Simulation summary

Q: What does HISS + one-dimensional multiphonon theory with HSE06 coupling give for the N_{O} defect in ordered Hf0.5Zr0.5O2 in #7 (on the O site with 2 Hf + 2 Zr neighbours at a mean 2.19 Å, net spin 1 μB at charge 0 and 0 μB at charge -1, in a metastable form at charge 0) (remark: one charge is never the lowest (negative U); the host also self-traps holes; from an extrapolated curve; depends on where the coupling is taken; such values missed their lab check badly, and real capture can be far faster)?
A: The hole capture cross section by direct multiphonon emission at 300 K for the defect in charge state -1 is 9.3e-16 cm².

Task: estimate the RPBE result for bulk diffusion of Pt in Ir (remark: the same calculation in r2SCAN missed its lab check).
Answer: excess energy of Pt on a substitutional site over the most favorable Pt configuration there 0.00 eV and relative energy of the substitutional Pt–vacancy pair on Ir sites, referenced to the most stable Pt state there 1.42 eV

Q: What does ωB97X-D3(BJ) give for gaseous YCp2(SiH3) (name: bis(cyclopentadienyl)(silyl)yttrium)?
A: The stockholder (Hirshfeld) charge on Y is 0.56 e, the Hirshfeld partial charge on each cyclopentadienyl group is -0.10 e and the summed Hirshfeld charge of the atoms in the silyl ligand is -0.36 e.

Q: What does RPBE//rev-vdW-DF2 give for the reaction Cu(dmap)2* → Cu(CH3N(CH3)CH2C(CH3)O)(dmap)* + H* on Al-terminated θ-CuAl2(001) precovered with 2.7 C2H5 per nm² (1.83 nm² cell, dmap: 1-dimethylamino-2-propoxide) (remark: further bonds break past the saddle)?
A: The transition-state level on the energy profile, with the gas-phase reactant as zero is -0.14 eV.

Q: What does RPBE ΔSCF on r2SCAN+rVV10 geometries give for a C atom (bonded to 3 H and N; C-N 1.45 Å) of intact adsorbed Mo(NMe2)4 on Mo(110) (clean surface) (coverage 0.89 per nm²) (remark: not checked against measurements; partly dissociated, with a bond stretched by over 18%; the hole is probably overscreened in this small cell; a charge-transfer final state, so the main line may lie higher)?
A: The core-level C 1s binding-energy shift (relative to C bonded to 3 H and N in gaseous Mo(NMe2)4, after adding the adsorbate-free surface's work function) is 0.29 eV.

Task: estimate the ωB97M-V/C-PCM//B3LYP-D4 result for the aqueous cleavage of the Si-N bond of Si(OSi(OH)3)(OH)2-NHSiH3 (a cluster model of nitride with silica on it) by H2F3⁻ (3 further explicit waters, etchant at 1 mol/L, associative path) (remark: this method missed its lab check; the change with temperature is unreliable; ωB97M-V's Si-N barriers are far below those from measured etch rates).
Answer: log10 k (Eyring, per bond, k in s⁻¹, 80 °C, 1 M etchant) 4.9

Task: estimate the HISS result for N_O with added H near the a-Al2O3/a-InGaZn4O7 interface (2.2 Å into the amorphous InGaZn4O7 from interface 1) (remark: one site in one model; shallow levels aren't counted; the passivant doesn't stay bonded at the defect; includes a wider rearrangement of the stack; a more oxidized form may be more stable; its depth differs with its charge).
Answer: energetically favored charge state with the Fermi level at the top of the valence band of amorphous InGaZn4O7 6 e and q at E_F = E_CBM of amorphous InGaZn4O7 0.00 e

Q: What does r²SCAN give for the N_{O}-N_{O} associate in bixbyite In2O3 in #206 (charge +2, C2 symmetry, atom: the other of the defect's two N, with 1 N and 3 In as neighbours)?
A: The highest single-atom vibrational wavenumber with all other atoms frozen is 972 cm^-1, the Einstein-oscillator wavenumber ν̃_E for one atom vibrating along its second-stiffest axis in an otherwise rigid lattice is 380 cm^-1 and the Einstein-oscillator wavenumber ν̃_E for one atom vibrating along its axis of smallest force constant in an otherwise rigid lattice is 291 cm^-1.

Task: estimate the transition-state theory on HSE06-D3(BJ)//r2SCAN+rVV10 result for the ligand transfer F* + SiFCl3 → Cl* + SiF2Cl2, which hands Cl to a top Zn atom (originally bonded to 4 F and 1 O) on fluorinated wurtzite ZnO (10-10) surface with an F coverage of 11.9 nm⁻² (1.34 nm² cell) (remark: r2SCAN+rVV10 missed its lab check on barriers; the surface is metastable, as it has a lower form).
Answer: log10 r (r in s⁻¹ per free site) from the gas phase at 1 Torr, 150 °C 0.6, log10 r (r in s⁻¹ per free site) from the gas phase at 1 Torr, 250 °C 0.6, log10 r (r in s⁻¹ per free site) from the gas phase at 1 Torr, 350 °C 0.7, log10 k_ads→TS (s⁻¹) at 150 °C, adsorbed state as reactant 6.2, log10 k_ads→TS (s⁻¹) at 250 °C, adsorbed state as reactant 7.3 and log10 k_ads→TS (s⁻¹) at 350 °C, adsorbed state as reactant 8.0

Q: What does DD-RSH-CAM give for Re on Zn's site in MgZnO2 in Pmc21 (an ordered alloy)?
A: The ZPL position for hole capture by a center of charge +2 is 3.36 eV, the Franck–Condon shift for hole capture at charge +2 is 1.08 eV, the mean phonon energy ħω for hole capture at q = +2 is 76 meV, the lower limit on the Huang–Rhys factor for hole capture by a center of charge +2 is 14.2, the classical barrier for nonradiative hole capture in charge state +2 is 1.20 eV and the luminescence band maximum for radiative capture of a hole by the defect with charge +2 is 2.28 eV.

Q: What does r2SCAN+rVV10 give for the reaction CH3* + H* → CH4(g) (recombinative desorption) at two neighbouring top atoms (C-CH3 and C-H) on otherwise H-covered diamond(111) (0.88 nm² cell) (remark: charges from the smooth valence density)?
A: The Bader charge on the reacting H atom in the transition state is 0.13 e.

Q: What does transition-state theory with Eckart tunneling on ωB97M-V//ωB97X-D3(BJ) give for the gas-phase oxidative addition Ru(Me-amd)2(CO) + N2H4 → Ru(Me-amd)2(NH2)2(CO) (Me-amd: N,N'-dimethylacetamidinate) (remark: this method missed its lab check on rates; spin-contaminated; may be far slower at low pressure)?
A: The base-10 logarithm of the limiting high-pressure rate constant k_∞ in cm³ molecule⁻¹ s⁻¹ at 100 °C is -37.1, the base-10 logarithm of the limiting high-pressure rate constant k_∞ in cm³ molecule⁻¹ s⁻¹ at 200 °C is -32.5, the base-10 logarithm of the limiting high-pressure rate constant k_∞ in cm³ molecule⁻¹ s⁻¹ at 300 °C is -29.3 and the base-10 logarithm of the limiting high-pressure rate constant k_∞ in cm³ molecule⁻¹ s⁻¹ at 400 °C is -27.0.

Task: estimate the r2SCAN on HSE06 geometries result for Be on Si's site next to Be on Si's site in 4H-SiC in P63mc (4H polytype, charge -1, spin 1/2, on the hexagonal site of Si and the hexagonal site of Si, about C1 symmetry, nucleus: Be with 3 C at 1.73 to 1.89 Å, part of the defect, 2.17 Å from the atom with the most spin).
Answer: isotropic ⁹Be HFCC a_iso 4.01 MHz, ⁹Be anisotropic hyperfine parameter b (A∥ = a + 2b) -1.53 MHz, quadrupole interaction constant eQV_zz/h for ⁹Be 1.27 MHz and Voronoi spin population of the atom 0.062 electrons

Q: What does r2SCAN+rVV10 give for a vacuum-separated ZrO2 (111) slab containing 5 cation planes and constructed from the cubic structure (space group Fm-3m) (at +3% biaxial strain, bare, held to its symmetry) (remark: not checked against measurements)?
A: The ΔE_bulk of the parent crystal at the same strain vs. the strain-free m-phase (P21/c) is 192.2 meV per cation.

Task: estimate the r²SCAN result for the V_{As}-N_{As} associate in zinc-blende AsGa in #216 (net spin 0 μB at charge +3 and 1 μB at charge +2) (remark: one charge is never the lowest (negative U); other motions may carry the capture; one charge would lose its carrier to a band; such barriers missed their lab check, and real ones can be far lower).
Answer: nonradiative electron capture barrier in the Marcus approximation, charge state +3 before capture 0.23 eV

Task: estimate the LAK on r2SCAN geometries result for α-Ga2O3 (R-3c) with In on 6.25% of the Ga sites (2.6×10²¹ cm⁻³) (periodic array of neutral dopants, at the undoped r2SCAN lattice, no spin-orbit coupling) (remark: not checked against measurements).
Answer: conduction-band velocity normalised to the undoped value, after correction for supercell folding, at the energy to which one electron per dopant would fill the band 1, unfolded conduction-band spectral weight at the Fermi level expected for one electron per dopant 98 %, In character of the CB (at E_F for 1 e⁻ per dopant) 5.8 % and percentage contribution of the replaced atom to the undoped conduction band, at the level it would fill to if each dopant gave one electron 3.3 %